First-principles data

When CuZn (space group R-3m) is calculated with SevenNet-l3i5 (machine-learned potential), the ΔH_f is -0.08 eV per atom. As measured, CuZn (β′, Pm-3m) has a formation enthalpy of -23.45 kJ/mol (298 K).

We ran MS2 on In₄Sb₃N (space group P-43m) (remark: doubtful: it includes the strain energy of another functional's geometry) and found that its ΔH_f is 0.15 eV per atom.

When SnPb₃Ge₄ (space group I-42m) is calculated with PBEsol, the ΔH_f is 0.22 eV per atom.

When a sheet of In4Te2SeS (space group Cm) (1 layer) is calculated with PBEsol+D3 (remark: doubtful: it includes the strain energy of another functional's geometry), the ΔH_f is -0.31 eV per atom.

We ran PBE on Ta2O5 (space group Pmmn) and found that its ΔH_f is -2.84 eV per atom. In the lab, Ta2O5 (phase not stated) shows a formation enthalpy of -2048 kJ/mol (298 K).

We ran RPBE on WMoN2 (space group Pmm2) and found that its ΔH_f is -0.05 eV per atom.

We ran PBEsol on MgZnSc₄O₈ (space group F-43m) and found that its ΔH_f is -3.19 eV per atom.

When TiVO₄ (space group Pmc2₁) is calculated with PBEsol, the ΔH_f is -2.76 eV per atom.

When Ag₂In₃ (space group P-3m1) is calculated with PW91 (remark: doubtful: it includes the strain energy of another functional's geometry), the ΔH_f is 0.03 eV per atom.

We ran PBE+D3(BJ) on a nanosheet of In₂SeS (space group P2₁/m) (1L) and found that its ΔH_f is -0.39 eV per atom.

We ran PET-OMat-S+D3(BJ) (machine-learned potential) on In₃GaSe₄ (space group P3m1) and found that its ΔH_f is -0.49 eV per atom.

We ran PET-OMAD-S (machine-learned potential) on SiNb₂N₃ (space group P-3m1) and found that its ΔH_f is -0.92 eV per atom.

When Al5P3As2 (space group R3m) is calculated with PET-OMat-S+D3(BJ) (machine-learned potential), the ΔH_f is -0.50 eV per atom.

When InSe (space group Pnnm) is calculated with MACE-MPA-0+D3(BJ) (machine-learned potential), the ΔH_f is -0.51 eV per atom. Experiment gives InSe (phase not stated) a formation enthalpy of -118 kJ/mol, or -0.6115 eV/atom (298.15 K).

When TbLaTe6 (space group Amm2) is calculated with PBE+D3(BJ) (remark: not the ground state), the ΔH_f is -1.04 eV per atom.

When RuIr₃O₈ (space group Cmmm) is calculated with r²SCAN (remark: doubtful: it includes the strain energy of another functional's geometry), the ΔH_f is -1.02 eV per atom.

When AlIn₂NP₂ (space group Pm) is calculated with MACE-MPA-0 (machine-learned potential), the ΔH_f is -0.23 eV per atom.

When Ge₂SiCN₄O₂ (space group P1) is calculated with PBEsol, the ΔH_f is -0.68 eV per atom.

When Ta2NbRu3 (space group P4/mmm) is calculated with PW91 (remark: doubtful: it includes the strain energy of another functional's geometry), the ΔH_f is -0.29 eV per atom.

We ran SCAN on spinel GeSi₂N₄ and found that its ΔH_f is -0.86 eV per atom.

When GeSiO₄ (space group C222₁) is calculated with r²SCAN, the ΔH_f is -2.37 eV per atom.

We ran LDA on a sheet of ScGe2SbS5 (space group P3m1) (1 layer) (remark: doubtful: it includes the strain energy of another functional's geometry) and found that its ΔH_f is -0.78 eV per atom.

We ran PET-MAD-S 1.6 (machine-learned potential) on MgPd3N3F3 (space group Pm) and found that its ΔH_f is -0.49 eV per atom.

When CdHg5S6 (space group P31m) is calculated with PET-OMat-S+D3(BJ) (machine-learned potential), the ΔH_f is -0.27 eV per atom.

We ran PBEsol on RuNiGeSi (space group P2₁) and found that its ΔH_f is -0.48 eV per atom.

When In2GaAlAs4 (space group Pm) is calculated with PBE, the ΔH_f is -0.29 eV per atom.

When Hf₄Zr₂C₅N (space group Cm) is calculated with vdW-DF-C09 (remark: doubtful: it includes the strain energy of another functional's geometry), the ΔH_f is -1.30 eV per atom.

When TiMoCu₂ (space group Pmn2₁) is calculated with PBEsol (remark: doubtful: it includes the strain energy of another functional's geometry), the ΔH_f is 0.16 eV per atom.

When Ru₂CoCuAl₂ (space group Cmmm) is calculated with PBE, the ΔH_f is -0.28 eV per atom.

When Mo3Ni2 (space group C2/m) is calculated with PBE, the ΔH_f is -0.02 eV per atom.

We ran r²SCAN on Nb₂C (space group Pnma) and found that its ΔH_f is -0.64 eV per atom. When Nb2C (α, orthorhombic) is measured, the formation enthalpy is -186.3 kJ/mol.

We ran r²SCAN on MgP2TiS6 (space group C2) (remark: not the ground state; doubtful: it includes the strain energy of another functional's geometry) and found that its ΔH_f is -0.86 eV per atom.